{"compound": "Zr-Ru-Fe-Pb compound ZrRuFePb", "space_group": "F-43m", "system": "in the ZrRuFeSn lattice", "method": "GGA-PBEsol", "lowest zone-center optical phonon frequency (negative if imaginary) [cm^-1]": 176.4}
{"compound": "Nb5VCN5", "space_group": "P3m1", "method": "GGA-PBEsol", "bulk modulus B0 [GPa]": 327}
{"compound": "InGaS2Se", "space_group": "Cm", "system": "+2.25% biaxial strain in the (001) plane, other dimensions held", "method": "r²SCAN", "remark": "without LO-TO splitting", "highest optical phonon frequency at Γ [cm^-1]": 320}
{"compound": "magnesium cadmium zinc oxide (Mg2CdZnO4)", "space_group": "P-4m2", "system": "+1% biaxial strain parallel to (001)", "method": "DFT-LDA", "energy relative to the unstrained structure [meV atom⁻¹]": 0.469, "average in-plane stress (σxx + σyy)/2 (tensile > 0) [GPa]": 0.592}
{"compound": "Mn4SSeTe2", "space_group": "R3m", "method": "PET-OMat-S (machine-learned potential)", "arithmetic mean of the Voigt and Reuss shear moduli [GPa]": 10.92, "Young's modulus E in the Hill approximation [GPa]": 29.72, "elastic stiffness coefficient c11 [GPa]": 50.75, "elastic stiffness coefficient c12 [GPa]": 25.19, "elastic stiffness coefficient c13 [GPa]": 25.84, "elastic stiffness coefficient c33 [GPa]": 65.98}
{"compound": "sodium copper vanadium selenide (NaCu2VSe4)", "space_group": "P-42m", "method": "PET-OMAD-S (machine-learned potential)", "remark": "without LO-TO splitting", "highest optical phonon frequency at Γ [cm^-1]": 354}
{"compound": "Ru-Al compound Ru3Al", "space_group": "Fm-3m", "system": "in the Fe3Al lattice", "method": "r²SCAN", "average nearest-neighbor distance ⟨dNN⟩ [Å]": 2.505, "mean distance d_avg of the 8 nearest atoms from the Ru site [Å]": 2.505}
{"compound": "magnesium zinc indium selenide (MgZn2In2Se6)", "space_group": "P1", "system": "+2% biaxial strain parallel to (100)", "method": "HSE", "calculated band gap [eV]": 1.91}
{"compound": "tantalum niobium carbide (TaNb2C2)", "space_group": "Immm", "system": "in the ZrNb2C2 lattice", "method": "r²SCAN", "average nearest-neighbor distance ⟨dNN⟩ [Å]": 2.216, "mean distance d_avg of the 4 nearest atoms from the Ta site [Å]": 2.283}
{"compound": "strontium hafnium sulfide (Sr2HfS4)", "space_group": "Pbam", "system": "under uniaxial strain of +1% in the [010] direction", "method": "GGA-PBEsol", "V/N [Å³ per atom]": 24.2}
{"compound": "Sr4As2ClBr", "space_group": "P2/m", "system": "+1% biaxial strain parallel to (100)", "method": "r²SCAN", "remark": "without LO-TO splitting", "highest optical phonon frequency at Γ [cm^-1]": 175}
{"compound": "Hf-Ir-Rh-Ni compound HfIrRhNi", "space_group": "Pmmm", "method": "GGA-PBEsol", "DOS within ~0.2 eV of EF [states/eV per atom]": 0.886, "mean carrier speed at the Fermi energy [10⁵ m/s]": 3.532, "arithmetic mean of the Voigt and Reuss shear moduli [GPa]": 123.0, "Young's modulus E in the Hill approximation [GPa]": 316.7, "Drude plasma energy ħω_p averaged over directions [eV]": 5.175, "(ρλ)_avg over directions [10⁻¹⁶ Ω m²]": 8.315}